Simulation summary

We ran r2SCAN+rVV10 on In-doped monoclinic Hf0.5Zr0.5O2 (P21/c) with In on 18.8% of cation sites and charge-compensating vacancies on 4.69% of O sites (zero external stress, random alloy modelled by one Hf13Zr13In6O61 SQS) and found that its effective coordination of O atoms is 3.4 and its average bond distance of O to its bonded neighbors is 2.133 angstrom. We ran r2SCAN+rVV10 on tetragonal (P42/nmc) Hf0.5Zr0.5O2:Co with Co at a cation-site fraction of 6.25% and compensating V_O at an O-site fraction of 3.12% (zero external stress, random alloy modelled by one Hf15Zr15Co2O62 SQS) and found that its effective coordination of O atoms is 3.4 and its average bond distance of O to its bonded neighbors is 2.140 angstrom. When Mg-doped monoclinic Hf0.5Zr0.5O2 (P21/c) with Mg on 3.12% of cation sites and charge-compensating vacancies on 1.56% of O sites (polar-phase (111) in-plane lattice, ε∥ = +3%, this phase in its lowest-energy epitaxial orientation, single quasirandom Zr16Hf15MgO63 supercell) is calculated with r2SCAN+rVV10, the effective coordination of O atoms is 3.4 and the average bond distance of O to its bonded neighbors is 2.132 angstrom. We ran r2SCAN+rVV10 on Ti:Hf0.5Zr0.5O2 in the antipolar Pbca phase, 6.25 cation% Ti (polar-phase (111) in-plane lattice, ε∥ = +2%, this phase in its lowest-energy epitaxial orientation, single quasirandom Hf15Zr15Ti2O64 supercell) and found that its effective coordination of O atoms is 3.4 and its average bond distance of O to its bonded neighbors is 2.144 angstrom. When non-polar orthorhombic (Pbcn) HfO2 with Gd on 6.25% of the cation sites and Nb on 6.25% of the cation sites (stress-free, one quasi-random Hf28Gd2Nb2O64 cell) is calculated with r2SCAN+rVV10, the effective coordination of O atoms is 2.8 and the average bond distance of O to its bonded neighbors is 2.077 angstrom. We ran r2SCAN+rVV10 on the tetragonal P42/nmc phase of HfO2 with La (12.5% of cation sites) and Ce (6.25% of cation sites), charge-balanced by vacancies on 3.12% of the O sublattice (zero external stress, random alloy modelled by one Hf26La4Ce2O62 SQS) (remark: the tetragonal cell is distorted, and is tetragonal only on average) and found that its effective coordination of O atoms is 3.3 and its average bond distance of O to its bonded neighbors is 2.160 angstrom. When polar orthorhombic Hf0.5Zr0.5O2 (space group 29) with cation-site Ba at 3.12% and compensating O vacancies on 1.56% of the O sublattice ((001) film, -3% epitaxial strain, one Zr16Hf15BaO63 SQS supercell) is calculated with r2SCAN+rVV10, the effective coordination of O atoms is 3.3 and the average bond distance of O to its bonded neighbors is 2.112 angstrom. When (Ba, Mo)-codoped t-ZrO2 (P42/nmc) with dopants on 6.25% and 6.25% of cation sites, respectively (zero external stress, random alloy modelled by one Zr28Ba2Mo2O64 SQS) is calculated with r2SCAN+rVV10 (remark: the tetragonal cell is distorted, and is tetragonal only on average), the effective coordination of O atoms is 2.9 and the average bond distance of O to its bonded neighbors is 2.112 angstrom. We ran r2SCAN+rVV10 on ZrO2:(Ga,Ta) in the polar Pca2₁ phase, on 3.12% and 3.12% of cation sites respectively (zero external stress, random alloy modelled by one Zr30GaTaO64 SQS) and found that its effective coordination of O atoms is 3.4 and its average bond distance of O to its bonded neighbors is 2.134 angstrom. We ran r2SCAN+rVV10 on tetragonal (P42/nmc) ZrO2 with Gd on 12.5% of the cation sites, Ge on 6.25% of the cation sites and compensating vacancies on 3.12% of the O sites (stress-free, one quasi-random Zr26Gd4Ge2O62 cell) and found that its effective coordination of O atoms is 3.1 and its average bond distance of O to its bonded neighbors is 2.119 angstrom. We ran r2SCAN+rVV10 on antipolar orthorhombic (Pbca) Hf0.5Zr0.5O2 with Si on 6.25% of the cation sites (clamped to the polar phase's (001) plane at +3% biaxial strain, in its own lowest orientation, one quasi-random Hf15Zr15Si2O64 cell) and found that its effective coordination of O atoms is 3.0 and its average bond distance of O to its bonded neighbors is 2.093 angstrom. We ran r2SCAN+rVV10 on monoclinic P21/c HfO2 co-doped with Y (6.25%) and Ta (6.25%) on the cation sublattice (polar-phase (001) in-plane lattice, ε∥ = +2%, this phase in its lowest-energy epitaxial orientation, single quasirandom Hf28Y2Ta2O64 supercell) and found that its effective coordination of O atoms is 3.4 and its average bond distance of O to its bonded neighbors is 2.125 angstrom.